Simulation summary

Task: estimate the DFT-r2SCAN result for Ta on Nb's site in amorphous Ni60Nb40 (mean over sites) (remark: not checked against measurements; a learned potential made the glass; only 2 sites gave a value).
Answer: E$_{sub}$ (vs. bulk Ta and bulk Nb) -0.07 eV

Task: estimate the RPBE on r2SCAN geometries result for Zr on Hf's site in HfB2 (P6/mmm) (remark: not checked against measurements; may not be converged with the cell's size).
Answer: heat of solution of zirconium (references: bulk Zr and bulk Hf) -0.06 eV

Task: estimate the r2SCAN+rVV10 result for the reaction O-SiMe3* + Zr(NMe2)4 → O-Zr(NMe2)3* + SiMe3(NMe2) (inhibitor's displacement; following O-H* + SiMe3(NMe2) → O-SiMe3* + HNMe2; the grafted Si is bonded to one O of the surface) on α-cristobalite SiO$_{2}$(101) with 4.9 single Si-OH groups per nm² (surface supercell of 1.63 nm²) (remark: not checked against measurements; includes a rearrangement after desorption; other bonds change too).
Answer: desorption energy of the gas-phase product -0.65 eV

Task: estimate the DD-r2SCAN result for Fe on Ga's site next to interstitial H in wurtzite GaN (P63mc) (net spin 5 μB at charge +1 and 4 μB at charge 0, in a metastable form at charge +1) (remark: the carrier changes its orbital on the way; one vibration describes it poorly; other motions may carry the capture; such barriers missed their lab check, and real ones can be far lower).
Answer: ΔE$_{b}$ for h⁺ capture (Marcus), initial charge state 0 0.03 eV

Q: What does rev-vdW-DF2 give for the reaction Ir(EtCp)(chd)* → Ir(cyclo[CH2CHCHCHCHCH])(EtCp)* + H* on Ir(111) precovered with 5.6 NH per nm² (1.61 nm² cell, chd: 1,3-cyclohexadiene) (remark: counts from the reactant's rearranged layer; the search may have missed a lower arrangement of the layer)?
A: The stretched C-H bond length in the TS geometry (bond breaking) is 1.99 Å, the transition-state imaginary-mode wavenumber with immobile slab atoms, sign dropped is 263 cm^-1, the q$_{Bader}$(ads) at the TS is 0.34 e and the ΔE$_{ZPE}$‡ for the forward reaction is -0.13 eV.

Q: What does DFT (LDA) give for gallium-doped wurtzite ZnO (8.33% of the cation sites) with 4.17% compensating cation vacancies (zero stress, one Zn$_{42}$Ga$_{4}$O$_{48}$ SQS supercell, coherent switching path through the planar layered-hexagonal structure) (remark: the same calculation in r2SCAN+rVV10 missed its lab check; real films switch at far lower fields)?
A: The intrinsic coercive field from the maximum slope of the switching path, forward is 17.1 MV/cm and the intrinsic E$_{c}$ from the steepest slope of the path (backward) is 15.7 MV/cm.

Task: estimate the harmonic transition-state theory on RPBE//rev-vdW-DF2 result for the reaction Pt(CH2CHCH2)2* → Pt(CH2CHCH2)(CH2CHCH)* + H* on Si-terminated PtSi(011) (axes b < a < c) precovered with 3.8 CH3 per nm² (1.58 nm² cell) (remark: the barrier may be too high, as the path starts above the reactants' lowest state; the layer rearranges into a higher form than its reference, and a lower one may exist; the barrier may be too low, as DFT didn't follow the whole path; may be too fast, as any rise to the separated fragments isn't counted).
Answer: log10 of the reactive sticking coefficient at 300 °C, neglecting site blocking by the layer -14.6

Q: What does r2SCAN+rVV10 give for a shorted capacitor of polar (Pca21) Hf0.5Zr0.5O2 (001) between Pd(110) electrodes (8 cation planes thick, ordered alloy, fcc Pd strained to fit the film, abrupt single-domain model, polarization counted from cubic fluorite, polarized from bottom to top, with one O moved from the film's outermost layer into the electrode at the bottom interface, one per 79 Å², neutral cell) (remark: not checked against measurements; an electrode reconstructed; the defect may be spread over several sites)?
A: The Bader electron transfer ΔN (defect → bottom-electrode atoms) is -0.21, the defect-to-top-electrode electron transfer (Bader, electrode atoms only) is 0.13, the Q$_{Bader}$ (moved O) is -0.80 e and the depth of the moved O beyond the electrode's first metal plane is 1.05 Å.

Q: What does DFT-r2SCAN give for Mn diffusion by exchange with a vacancy in niobium disilicide (NbSi$_{2}$) (P6$_{2}$22, No. 180) (Nb sublattice, paired with V_Nb, rich limits at the elemental references or the onset of spontaneous vacancy formation, other compounds not considered) (remark: this method missed its lab check; an upper bound; a lower path may be missing; diffusion in real samples may be far faster)?
A: The diffusion activation energy at the equilibrium vacancy concentration under Nb-rich conditions is 8.53 eV and the diffusion activation energy at the equilibrium vacancy concentration under Si-rich conditions is 6.92 eV.

Task: estimate the HISS result for substitutional N on the O site in amorphous Ga-Zn-O (Ga:Zn = 1:2) (mean over sites, Fermi level at the conduction band minimum, against ½N$_{2}$ and ½O$_{2}$) (remark: a learned potential made the glass; not checked against measurements, and a related check on crystals missed; a single hole may be bound too weakly).
Answer: defect formation energy, q = 0 4.71 eV

Q: What does r2SCAN on HSE06 geometries give for C on Si's site next to interstitial H in 3C-SiC (F-43m) (3C polytype, charge 0, spin 1/2, about C3v symmetry)?
A: The total spin population on the C atoms is 0.62 electrons, the total spin population on the H atoms is 0.04 electrons and the total spin population on the Si atoms is 0.34 electrons.

Q: What does r2SCAN+rVV10 + transition-state theory with a kT/h prefactor give for a regular As-As bond near the Al$_{2}$O$_{3}$/As-terminated GaAs(001) interface (1.5 Å into the GaAs from interface 2, the lower As-terminated (001) face of GaAs against Al2O3, total charge 0, reaction: As-As + H2O → As-OH + H-As) (remark: one path at one site in one model; may include a change elsewhere in the stack; more than one step, with one saddle converged; not checked against measurements)?
A: The order of magnitude, log10(k/s⁻¹), of the forward rate with zero-point vibrational energy correction at 125 °C is -18.4, the order of magnitude, log10(k/s⁻¹), of the forward rate with zero-point vibrational energy correction at 400 °C is -5.4, the log10 of the ZPE-corrected reverse rate constant in s⁻¹ at 125 °C is -5.0 and the log10 of the ZPE-corrected reverse rate constant in s⁻¹ at 400 °C is 2.5.

Task: estimate the rev-vdW-DF2 result for an ordered monolayer of the amine C10H6F17N (R-NH2 → RNH2*, R = 1H,1H,2H,2H-perfluorodecyl) on adsorbate-free AlN(10$\bar{1}$0) (molecular coverage 3.24 nm⁻², 1 per periodic cell) (remark: this kind of calculation missed its lab check; protons moved, so the layer isn't quite the equation's product).
Answer: adlayer thickness from the outermost atom of the uncoated surface to that of the adsorbates, disregarding hydrogen 12.9 Å

Task: estimate the RPBE//rev-vdW-DF2 result for the splitting of adsorbed SiH$_{2}$Br into adsorbed SiHBr and one hydrogen adatom on the silicon-terminated (210) face of HfSi (axis lengths b < c < a) (remark: not checked against measurements).
Answer: reaction energy for separately adsorbed reactants and products 0.19 eV

Task: estimate the DFT-HSE06 result for O vacancy with added F near the amorphous SiO$_{2}$/amorphous InGaZnO$_{4}$ interface (d$_{int}$ = 0.1 Å (in a-SiO$_{2}$, from interface #2)) (remark: one site in one model; a nearby site is lower; a lower state of another sort isn't counted; not checked against measurements).
Answer: binding energy versus interstitial F 3.8 Å into amorphous SiO$_{2}$, positive if bound, p-type limit with E$_{F}$ at the a-InGaZnO$_{4}$ VBM 4.15 eV and binding energy (positive if bound) relative to interstitial F 3.8 Å into the amorphous SiO$_{2}$, Fermi level at mid-gap of amorphous InGaZnO$_{4}$ 4.15 eV

Q: What does HSE06 on r2SCAN geometries give for SiC (polytype 3C, space group F-43m, dopant Be, Si-site dopant occupancy 6.25%, concentration 3.0×10²¹ cm⁻³) (ordered neutral dopants, r2SCAN lattice parameters of the pristine host, site symmetry -43m, spin-orbit coupling neglected) (remark: not checked against measurements; another form is close in energy, and other methods may prefer it; its carriers are neither clearly free nor bound; the valence band edge is ill-defined)?
A: The shift of the lowest minority-spin VBM-derived level upon doping is -0.474 eV, the share of the valence-band-edge spectral weight in its lowest-energy split component (minority spin) is 30 %, the change in energy with doping of the next-to-lowest level split from the top of the valence band, for minority spin is 0.828 eV and the minority-spin spectral weight of the second-lowest level of the split valence band edge is 69 %.